- gas-phase reaction Ge(NEtMe)4 + H2O → Ge(NEtMe)3(OH) + HNEtMe: PBE0-D3(BJ) (remark: not checked against measurements) reaction enthalpy at 298 K -17.3 kJ mol⁻¹, reaction entropy change at 298 K, 1 bar 61 J/(mol K)
- abstraction ScCl₃(g) + SiH₃(g) → ScCl₂(g) + SiH₃Cl(g): CCSD(T)//ωB97X-D3(BJ) (remark: the same calculation in ωB97M-V missed its lab check on transition metals' reaction enthalpies) enthalpy of reaction at 298 K 63.8 kJ mol⁻¹